| crystal | space group | system | theory | result | lab value |
|---|---|---|---|---|---|
| Cu2Ga2Ni5 | C2/m, No. 12 | - | r²SCAN | DOS at E_F 0.64 per eV per atom | - |
| Ba2CuSn2Zn | P-6m2, No. 187 | - | r²SCAN | absorption cross section per unit volume of a small sphere in water from 400 to 700 nm 21 μm²/μm³; absorption cross section per unit volume of a small sphere in water from 700 to 1350 nm 5.9 μm²/μm³ | - |
| Cl3FeMn7O10 | Fm-3m, No. 225 | - | r2SCAN+U | iron electric field gradient (V_zz) 0.00 ×10²¹ V/m²; chlorine electric field gradient (V_zz) 5.78 ×10²¹ V/m²; asymmetry parameter η of the Cl EFG tensor 0.00; abs(C_Q) for Cl 11.4 MHz; position of the highest-frequency peak in the chlorine NQR spectrum 5.71 MHz | - |
| MnRhSe4Ti | Cm, No. 8 | - | r²SCAN | manganese site moment 4.17 μB; rhodium site moment -0.26 μB; titanium site moment -0.04 μB | - |
| Sc3Sb2Se | Immm | - | r²SCAN | mean atomic volume 23.8 Å³ per atom | - |
| B3Co10Ti | Fm-3m, No. 225 | - | r²SCAN | Bader volume averaged over Ti sites 9.1 Å^3; Bader volume averaged over Co sites 10.8 Å^3; Bader volume averaged over B sites 7.5 Å^3 | - |
| La2Pd5Cu2In | P4/mbm | - | r²SCAN | spectral extent of optical hyperbolicity 0.00 eV; interband ε_2 averaged over 800–2500 nm 35 | - |
| CoGaTa | P-62m, No. 189 | - | r²SCAN | shear modulus 109 GPa; E-modulus 279 GPa; negative ratio of transverse to axial strain 0.28; density ρ 12.2 g/cm³; K 207 GPa; A^U 0.22 | - |
| Ca2Pt3Sn5 | Cmc21, No. 36 | 119Sn Mössbauer effect | r²SCAN | site-averaged isomer shift δ_IS (CaSnO3 or SnO2 reference) 1.94 mm/s | - |
| C4H6N6O | Cc | - | r2SCAN+rVV10 | hole eff. mass (a direction) 2.1 m₀; hole mass along the b-axis 2.4 m₀ | - |
| Mg14NbSn | Amm2, No. 38 | 119Sn Mössbauer effect | r²SCAN | Sn IS vs. CaSnO3 or SnO2 2.00 mm/s; Sn Mössbauer ΔE_Q 1.18 mm/s; tin electric field gradient (V_zz) -13.8 ×10²¹ V/m²; asymmetry parameter η of the Sn EFG tensor 0.42 | - |
| Cl6CsCuTl | C2, No. 5 | - | r2SCAN+U+rVV10 | formation energy relative to the convex hull 51 meV/atom; density ρ 3.59 g/cm³; formation energy with SOC -1.134 eV per atom | - |
| IrS8Sn3 | R-3m, No. 166 | - | r2SCAN+rVV10 | interband ε_2 averaged over 800–2500 nm 2.9 | - |
| GeTe | P3m1, No. 156 | - | r2SCAN+rVV10 | shortest Ge–Te bond length 2.75 Å | - |
| CrIr4V3 | Cmmm, No. 65 | - | r²SCAN | bare Drude plasma energy 4.19 eV; minimum Drude plasma frequency over polarization directions 3.85 eV; lowest plasmon energy 12.57 eV; solar absorptivity of the opaque material 37 %; light transmittance τ_v of a 10 nm layer 11 %; spectral extent of optical hyperbolicity 0.00 eV | - |
| Ir2Mg3RuSn3 | P-62m, No. 189 | - | r²SCAN | spectral extent of optical hyperbolicity 0.00 eV; interband ε_2 averaged over 800–2500 nm 28 | - |
| Ba2CuGeSi2 | Fmmm, No. 69 | - | r²SCAN | elastic stiffness constant C11 130 GPa; elastic stiffness constant C12 25.7 GPa; elastic stiffness constant C13 24.1 GPa; elastic stiffness constant C22 103 GPa; elastic stiffness constant C23 23.7 GPa; elastic stiffness constant C33 130 GPa | - |
| Nb2O5 | P212121, No. 19 | - | r2SCAN shifted to the HSE06 gap | long-wavelength refractive index 2.10; optical permittivity ε_opt 4.43; refractive index at 589 nm 2.17; Δn(λ → ∞) 0.076; birefringence value (Δn) at λ = 589 nm 0.081; Abbe number 24 | Nb2O5 (B, C2/c): refractive index 2.64 (at 632.8 nm) |
| CoSn4 | Fdd2 | - | r²SCAN | Co 3d electron count per atom (filled states) 8.1; band center ε_3d − E_F of occupied Co states -1.45 eV; Sn 5s electron count per atom (filled states) 1.6; band center ε_5s − E_F of occupied Sn states -6.88 eV; Sn 5p electron count per atom (filled states) 2.4; band center ε_5p − E_F of occupied Sn states -3.00 eV | - |
| Ir2Mg9Sr | I41/amd, No. 141 | - | r²SCAN | free-carrier plasma frequency 2.90 eV; root mean square (RMS) electron velocity on the Fermi surface 4.11 ×10⁵ m/s; ρ·λ 25.6 ×10⁻¹⁶ Ω m²; lowest Drude plasma frequency 2.78 eV; largest intraband plasma frequency 3.13 eV; resistivity scaling figure of merit ρλ for the best axis 22.1 ×10⁻¹⁶ Ω m² | - |
| YGa2Sn | P4/mmm | - | r²SCAN | shortest Ga–Sn bond length 3.09 Å; shortest Y–Ga bond length 3.09 Å | - |
| HoOsB2 | Pnma | - | r²SCAN | shear modulus 139 GPa; E-modulus 345 GPa; negative ratio of transverse to axial strain 0.24; density ρ 12.8 g/cm³; K 221 GPa; A^U 0.22 | - |
| SeTh | Fm-3m, No. 225 | - | r2SCAN+rVV10 | Bader volume averaged over Th sites 24.0 Å^3; Bader volume averaged over Se sites 27.9 Å^3 | - |
| ZrTaO4 | I41md | - | r²SCAN | calculated lowest direct bandgap 0.19 eV; calculated E_g (with SOC) 0.05 eV | - |
| Ni3O16P4Sn | Pm, No. 6 | - | r2SCAN+U | elastic stiffness constant C44 57.2 GPa; elastic stiffness constant C55 52.7 GPa; elastic stiffness constant C66 41.1 GPa; elastic stiffness constant C15 -1.1 GPa; elastic stiffness constant C25 1.9 GPa; elastic stiffness constant C35 -0.9 GPa | - |
| FeMgO7P2 | P-1, No. 2 | - | r2SCAN+U shifted to the HSE06 gap | refractive index at 589 nm approximately along c* 1.65; refractive index n at 35° from [010] (λ = 589 nm) 1.68; n(589 nm) at 24° from the a axis 1.69 | - |
| Ga4Pd8Sr | I4/mmm, No. 139 | - | r²SCAN | interband ε_2 averaged over 800–2500 nm 41 | - |
| Ca9In3O2 | C2/m, No. 12 | - | r²SCAN | average net Bader charge per Ca atom 1.28 e; average net Bader charge per In atom -2.60 e; average net Bader charge per O atom -1.58 e | - |
| MgMnO2 | P21/m, No. 11 | - | r2SCAN+U | electron band mass 0.35 m₀ | - |
| BaNb2O8Zr | P-3m1, No. 164 | - | HSE | calculated band-gap energy 5.62 eV | - |
| BrClInTl | R3m, No. 160 | - | r2SCAN + SOC | SOC-induced valence-band spin splitting 0.00 meV; spin splitting Δ_CB 120 meV; spin-splitting coefficient α for conduction electrons 0.80 eV Å | - |
| C7H8ClNOZn | P212121, No. 19 | - | r2SCAN+rVV10 | electron mass parallel to the b-axis 3.4 m₀; electron mass parallel to the a-axis 3.6 m₀; electron effective mass along c 5.2 m₀ | - |